Relaxed structures from a DFT study of interstitial N at the coincidence interface of Al-terminated θ-CuAl2(001) with Ta-terminated WC-type TaN(0001)

They can include metastable forms and reference structures, such as a clean host or a free molecule. Learned potentials proposed many of the starting structures, and made any amorphous part.

A slab (Al62Cu31N45Ta60), relaxed in r2SCAN with the first 48 atoms held:
198
Lattice="6.0007 6.0007 0 -12.0015 6.0007 0 0 0 35.52" pbc="T T F"
N 1.68 2.054 13.746
N -9.531 5.256 13.701
N -1.928 5.659 13.749
N 5.671 6.046 13.747
N -4.745 6.469 13.737
N -7.523 7.259 13.728
N -5.535 9.249 13.729
N -1.137 2.862 13.8
N -3.934 3.651 13.75
N 3.668 4.057 13.757
N -6.737 4.447 13.77
N 0.883 4.844 13.791
N 2.879 6.842 13.792
N 0.071 7.654 13.776
N -2.721 8.462 13.771
Ta -2.366 4.076 15.233
Ta -5.137 4.861 15.187
Ta -7.973 5.676 15.172
Ta -0.339 6.023 15.22
Ta -10.721 6.429 15.155
Ta -3.154 6.846 15.186
Ta 1.687 8.048 15.224
Ta -8.712 8.436 15.191
Ta -3.969 9.682 15.174
Ta -6.727 10.421 15.196
Ta -1.525 1.22 15.271
Ta 0.488 3.234 15.269
Ta 2.478 5.23 15.32
Ta -5.948 7.657 15.251
Ta -1.124 8.832 15.311
Cu -6.841 4.748 17.242
Cu -3.059 8.53 17.239
Cu -9.945 7.494 17.337
Cu -5.804 11.642 17.342
Cu -2.603 2.602 17.419
Cu -0.912 4.29 17.423
Al -4.739 3.614 17.632
Al -9.335 5.018 17.601
Al -1.927 6.425 17.613
Al -4.758 6.456 17.589
Al 0.818 6.852 17.598
Al -8.035 9.699 17.561
Al -7.471 7.071 17.698
Al -5.394 9.16 17.7
Al -0.283 1.967 17.804
Al 1.44 4.119 17.8
Al 3.557 6.237 17.795
Al -1.16 8.836 18.72
Ta -1.534 1.257 6.513
Ta 0.467 3.257 6.513
Ta -2.331 4.054 6.514
Ta -5.13 4.853 6.507
Ta 2.467 5.257 6.514
Ta -7.932 5.655 6.5
Ta -0.331 6.055 6.515
Ta -10.735 6.457 6.503
Ta -3.13 6.854 6.507
Ta -5.932 7.655 6.5
Ta 1.669 8.055 6.515
Ta -8.734 8.458 6.504
Ta -1.129 8.854 6.508
Ta -3.931 9.655 6.5
Ta -6.734 10.458 6.504
N 1.665 2.059 7.98
N -1.133 2.856 7.989
N -3.932 3.654 7.987
N 3.665 4.058 7.981
N -6.732 4.454 7.979
N 0.868 4.856 7.99
N -9.534 5.257 7.973
N -1.931 5.655 7.987
N 5.665 6.058 7.98
N -4.732 6.455 7.978
N 2.868 6.856 7.99
N -7.534 7.257 7.973
N 0.069 7.655 7.988
N -2.731 8.455 7.979
N -5.534 9.258 7.973
Ta -1.528 1.251 9.416
Ta 0.472 3.252 9.415
Ta -2.326 4.05 9.414
Ta -5.126 4.849 9.405
Ta 2.473 5.251 9.417
Ta -7.927 5.65 9.396
Ta -0.326 6.05 9.416
Ta -10.729 6.452 9.398
Ta -3.125 6.85 9.405
Ta -5.927 7.65 9.397
Ta 1.674 8.05 9.416
Ta -8.729 8.452 9.401
Ta -1.125 8.849 9.409
Ta -3.927 9.65 9.396
Ta -6.729 10.452 9.401
N -9.531 5.253 10.846
N 1.668 2.058 10.859
N -1.13 2.853 10.879
N -3.93 3.651 10.87
N 3.667 4.057 10.863
N -6.73 4.449 10.861
N 0.871 4.853 10.88
N -1.928 5.653 10.87
N 5.666 6.056 10.86
N -4.731 6.454 10.858
N 2.871 6.853 10.88
N -7.53 7.255 10.851
N 0.07 7.653 10.875
N -2.726 8.454 10.862
N -5.532 9.254 10.851
Ta -1.529 1.252 12.337
Ta 0.471 3.251 12.336
Ta -2.327 4.05 12.325
Ta -5.129 4.849 12.31
Ta 2.473 5.251 12.34
Ta -7.926 5.649 12.295
Ta -0.324 6.051 12.329
Ta -10.73 6.453 12.293
Ta -3.126 6.852 12.31
Ta -5.928 7.652 12.303
Ta 1.673 8.048 12.329
Ta -8.728 8.453 12.305
Ta -1.126 8.85 12.333
Ta -3.925 9.65 12.295
Ta -6.73 10.452 12.306
Cu -3.786 1.992 19.335
Cu -0.319 5.437 19.343
Cu -9.157 8.362 19.342
Cu -6.724 10.838 19.309
Cu -6.354 5.258 19.477
Cu -3.557 8.002 19.452
Al -2.275 3.942 19.846
Al -10.61 6.264 19.919
Al -1.485 1.136 20.357
Al 0.545 3.147 20.385
Al -8.646 4.341 20.637
Al 1.598 6.055 20.631
Al -5.476 9.136 20.645
Al -5.528 3.165 20.735
Al 3.427 4.227 20.713
Al -4.274 5.958 20.685
Al -7.407 7.192 20.709
Al -1.449 7.199 20.712
Cu -3.448 2.195 21.673
Cu -0.523 5.09 21.705
Cu -9.521 8.054 21.699
Cu -6.421 11.208 21.65
Cu -3.472 8.203 21.834
Cu -6.497 5.176 21.89
Al 0.421 1.209 22.84
Al 3.452 6.109 22.824
Al 0.483 7.12 22.815
Al -1.479 3.126 22.91
Al 1.501 4.114 22.881
Al -4.4 4.259 22.93
Al -2.522 6.121 22.859
Al -7.506 9.125 22.918
Al -8.546 6.05 23.047
Al -5.529 7.265 22.984
Al -1.421 9.111 23.017
Al -4.509 10.152 23.053
Cu -3.588 2.152 24.043
Cu -6.58 11.219 24.084
Cu -0.513 5.189 24.235
Cu -9.548 8.088 24.151
Cu -6.394 5.229 24.341
Cu -3.484 8.152 24.294
Cu -5.996 8.967 24.888
Al -10.412 5.937 25.14
Al -1.564 1.132 25.206
Al 0.43 3.02 25.173
Al 1.793 5.728 25.194
Al -0.098 7.596 25.352
Cu -2.069 3.57 25.488
Al -2.53 6.115 25.455
Al -7.624 7.087 25.489
Al 3.694 3.861 25.562
Al -4.539 4.139 25.599
Al -1.836 9.667 25.639
Al -4.888 7.122 26.06
Cu 2.199 7.886 26.397
Cu -4.139 9.647 26.358
Cu -6.406 11.233 26.616
Cu -9.738 7.873 26.682
Cu -6.338 5.325 26.945
Al -0.692 4.907 26.985
Al -6.379 8.947 27.492
Al -0.133 1.74 27.559
Al 1.779 4.059 27.562
Al 3.555 6.097 27.597
Al -1.555 7.478 27.677
Al -10.357 5.599 27.883
Al -5.37 3.264 28.025
Al -3.57 5.535 27.968
Al 0.973 6.607 28.047
Al -2.45 3.052 28.066
Al -8.103 6.908 28.209
Al -8.097 4.148 28.282
Al -3.884 8.322 28.611
Al -5.777 6.698 29.14

A slab (Al62Cu31N46Ta60), relaxed in r2SCAN with the first 48 atoms held:
199
Lattice="6.0007 6.0007 0 -12.0015 6.0007 0 0 0 35.52" pbc="T T F"
N 1.68 2.054 13.746
N -9.531 5.256 13.701
N -1.928 5.659 13.749
N 5.671 6.046 13.747
N -4.745 6.469 13.737
N -7.523 7.259 13.728
N -5.535 9.249 13.729
N -1.137 2.862 13.8
N -3.934 3.651 13.75
N 3.668 4.057 13.757
N -6.737 4.447 13.77
N 0.883 4.844 13.791
N 2.879 6.842 13.792
N 0.071 7.654 13.776
N -2.721 8.462 13.771
Ta -2.366 4.076 15.233
Ta -5.137 4.861 15.187
Ta -7.973 5.676 15.172
Ta -0.339 6.023 15.22
Ta -10.721 6.429 15.155
Ta -3.154 6.846 15.186
Ta 1.687 8.048 15.224
Ta -8.712 8.436 15.191
Ta -3.969 9.682 15.174
Ta -6.727 10.421 15.196
Ta -1.525 1.22 15.271
Ta 0.488 3.234 15.269
Ta 2.478 5.23 15.32
Ta -5.948 7.657 15.251
Ta -1.124 8.832 15.311
Cu -6.841 4.748 17.242
Cu -3.059 8.53 17.239
Cu -9.945 7.494 17.337
Cu -5.804 11.642 17.342
Cu -2.603 2.602 17.419
Cu -0.912 4.29 17.423
Al -4.739 3.614 17.632
Al -9.335 5.018 17.601
Al -1.927 6.425 17.613
Al -4.758 6.456 17.589
Al 0.818 6.852 17.598
Al -8.035 9.699 17.561
Al -7.471 7.071 17.698
Al -5.394 9.16 17.7
Al -0.283 1.967 17.804
Al 1.44 4.119 17.8
Al 3.557 6.237 17.795
Al -1.16 8.836 18.72
Ta -1.534 1.257 6.513
Ta 0.467 3.257 6.513
Ta -2.331 4.054 6.514
Ta -5.13 4.853 6.507
Ta 2.467 5.257 6.514
Ta -7.932 5.655 6.5
Ta -0.331 6.055 6.515
Ta -10.735 6.457 6.503
Ta -3.13 6.854 6.507
Ta -5.932 7.655 6.5
Ta 1.669 8.055 6.515
Ta -8.735 8.458 6.504
Ta -1.129 8.854 6.508
Ta -3.931 9.655 6.5
Ta -6.734 10.458 6.504
N 1.665 2.059 7.98
N -1.133 2.856 7.989
N -3.932 3.654 7.987
N 3.665 4.058 7.981
N -6.732 4.454 7.979
N 0.868 4.856 7.99
N -9.534 5.257 7.973
N -1.931 5.655 7.987
N 5.665 6.059 7.98
N -4.732 6.455 7.978
N 2.867 6.856 7.99
N -7.534 7.257 7.973
N 0.069 7.655 7.988
N -2.731 8.455 7.979
N -5.534 9.258 7.973
Ta -1.528 1.251 9.416
Ta 0.472 3.252 9.415
Ta -2.326 4.05 9.414
Ta -5.126 4.849 9.405
Ta 2.473 5.251 9.417
Ta -7.927 5.65 9.396
Ta -0.326 6.05 9.416
Ta -10.729 6.452 9.398
Ta -3.126 6.85 9.405
Ta -5.927 7.65 9.397
Ta 1.674 8.05 9.416
Ta -8.729 8.452 9.401
Ta -1.125 8.849 9.409
Ta -3.927 9.65 9.396
Ta -6.729 10.452 9.401
N -9.531 5.253 10.846
N 1.668 2.058 10.859
N -1.131 2.853 10.879
N -3.93 3.651 10.87
N 3.667 4.057 10.863
N -6.73 4.449 10.861
N 0.871 4.853 10.88
N -1.928 5.653 10.87
N 5.666 6.056 10.859
N -4.731 6.454 10.858
N 2.871 6.853 10.88
N -7.53 7.255 10.851
N 0.07 7.653 10.875
N -2.726 8.454 10.861
N -5.532 9.254 10.851
Ta -1.529 1.252 12.337
Ta 0.471 3.251 12.336
Ta -2.327 4.05 12.325
Ta -5.129 4.849 12.31
Ta 2.473 5.251 12.34
Ta -7.926 5.649 12.295
Ta -0.324 6.051 12.329
Ta -10.731 6.453 12.293
Ta -3.126 6.852 12.31
Ta -5.928 7.652 12.303
Ta 1.673 8.048 12.329
Ta -8.728 8.453 12.305
Ta -1.126 8.85 12.333
Ta -3.925 9.65 12.295
Ta -6.73 10.452 12.306
Cu -3.781 1.965 19.338
Cu -9.159 8.402 19.333
Cu -6.725 10.832 19.299
Cu -6.336 5.266 19.445
Cu -0.319 5.442 19.38
Cu -3.548 8.001 19.457
Al -2.294 3.949 19.855
Al -10.621 6.303 19.902
Al -1.5 1.149 20.359
Al 0.532 3.187 20.417
Al -5.463 9.151 20.638
Al -2.681 10.329 20.633
Al -5.526 3.138 20.711
Al 3.409 4.296 20.702
Al -4.257 5.958 20.663
Al -7.396 7.202 20.666
Al 1.547 6.128 20.756
Al -1.464 7.205 20.775
Cu -6.398 11.247 21.621
Cu -3.439 2.223 21.695
Cu -9.499 8.108 21.669
Cu -0.517 5.144 21.774
Cu -6.514 5.168 21.818
Cu -3.51 8.154 21.847
Al 0.455 1.278 22.794
Al -4.406 4.246 22.843
Al -7.404 9.158 22.838
Al -1.439 3.18 22.942
Al 1.555 4.207 22.931
Al 3.503 6.177 22.87
Al -8.571 6.075 22.985
Al -2.532 6.095 23.017
Al -5.543 7.21 22.998
Al 0.439 7.213 23.003
Al -1.51 9.106 22.98
Al -4.471 10.183 23.057
Cu -6.482 11.294 24.042
Cu -3.51 2.258 24.071
Cu -9.477 8.19 24.089
Cu -6.401 5.037 24.208
Cu -0.412 5.2 24.286
Cu -3.576 8.161 24.316
Cu -5.911 9.038 24.93
Al -1.431 1.287 25.232
Al 3.629 4.194 25.155
Al -10.463 6.224 25.169
Al 0.601 3.129 25.312
Al 1.702 6.124 25.314
Al -7.438 7.084 25.255
Al -2.508 10.212 25.328
Al -0.03 8.641 25.434
Al -4.191 4.644 25.475
Cu -1.928 3.768 25.572
Al -2.049 6.673 25.55
Al -4.83 7.194 26.331
Cu -3.662 2.264 26.401
Cu -6.376 5.141 26.621
Cu -9.213 7.975 26.624
Cu -6.332 11.372 26.57
Cu -4.436 9.627 26.923
Al -0.365 5 27.08
N 0.785 3.472 27.257
Al -6.947 9.117 27.329
Al 2.41 4.352 27.474
Al 0.123 1.807 27.771
Al 3.871 6.478 27.779
Al -2.929 5.549 27.866
Al -10.185 5.884 27.884
Al -8.171 4.089 28.032
Al -1.154 7.585 27.952
Al -5.104 3.517 28.103
Al -7.699 6.737 28.125
Al 1.33 6.854 28.065
Al -2.328 3.069 28.281
Al -3.705 8.006 28.723
Al -5.408 5.991 29.001
